Computed values

MoPt2Se2S3Te (space group P1) was studied in MS-B86bl (remark: doubtful: it includes the strain energy of another functional's geometry), where its mixing energy relative to MoPt2Se5Te and MoPt2S5Te in the Cm structure equals 0.186 meV atom⁻¹.